Task: estimate the harmonic transition-state theory on optB88-vdW//rev-vdW-DF2 result for the reaction CH3CH* → CH3* + CH* on Mo(321) (remark: the same calculation in rev-vdW-DF2 missed its lab check on barriers).
Answer: log10(kf/s⁻¹) at 200 °C 4.8, log10(kf/s⁻¹) at 300 °C 6.3, log10(kf/s⁻¹) at 400 °C 7.3 and lg(k_rev/s⁻¹) at 300 °C, site-normalised, unit coverages -2.7